First-principles data

## B_Si at the a-Ti0.62(Si,Ge)0.38/Si0.5Ge0.5 contact (sample 1, plane 4, site 2, neighbours: 2 Ge, 2 Si)
r²SCAN (our DFT code, on VASP's structure, k points: 4) results
bulk-to-site segregation energy: -0.15 eV
ΦBn shift: 0.634 eV

## Ge-site C impurity in an a-Ti0.50(Si,Ge)0.50 film contacting Si0.5Ge0.5 (site 1 of sample 13, coordination shell of 5 Ti and 1 Ge)
r²SCAN (our DFT code, on VASP's structure, force limit: 0.1, k points: 4) results
bulk-to-site segregation energy: -0.86 eV
ΦBn shift: 0.220 eV

## Al for Ge in plane 2 (site 4, with 1 Ti, 3 Ge and 1 Si as neighbours) at a contact of amorphous Ti0.33(Si,Ge)0.67 on Si0.5Ge0.5, sample 4
HSE06 + SOC results
bulk-to-site segregation energy: -1.11 eV
ΦBn shift: 0.340 eV

## gallium dopant occupying germanium site 4 in atomic plane 3, surrounded by 1 Ti, 1 Ge and 3 Si atoms, in sample 4 of the interface between Si0.5Ge0.5 and amorphous Ti0.33(Si,Ge)0.67
HSE06 + SOC results
bulk-to-site segregation energy: -0.78 eV
ΦBn shift: 0.470 eV

## P for Si in plane 3 (site 1, with 1 Ge and 3 Si as neighbours) at a contact of amorphous Ti0.50(Si,Ge)0.50 on Si0.5Ge0.5, wide sample 10
r²SCAN (VASP, unrelaxed, k points: 3) results
bulk-to-site segregation energy: -0.71 eV
ΦBn shift: -0.328 eV

## Sn in a void of the film (site 1, with 4 Ti and 5 Si as neighbours) at a contact of amorphous Ti0.50Si0.50 on Si, sample 23
HSE06 + SOC results
bulk-to-site segregation energy: -0.2 eV
ΦBn shift: -0.236 eV

## boron impurity occupying silicon site 2 in plane 4, surrounded by 4 Si, at an amorphous Ti0.50Si0.50 contact on silicon (sample 10)
r²SCAN (VASP, relaxed, cells: 4, k points: 1) results
bulk-to-site segregation energy: -0.56 eV
ΦBn shift: 0.849 eV
volume change on adding the dopant: -10.8 Å3

## Sn_Si at the a-Ti0.33(Si,Ge)0.67/Si0.5Ge0.5 contact (sample 4, plane 4, site 1, neighbours: 1 Ge, 3 Si)
HSE06 + SOC results
bulk-to-site segregation energy: 0.02 eV
ΦBn shift: 0.016 eV

## P for Si in plane 2 (site 4, with 1 Ti and 4 Si as neighbours) at a contact of amorphous Ti0.33Si0.67 on Si, sample 2
r²SCAN (VASP, relaxed) results
bulk-to-site segregation energy: -0.46 eV
ΦBn shift: -0.129 eV
volume change on adding the dopant: -5.66 Å3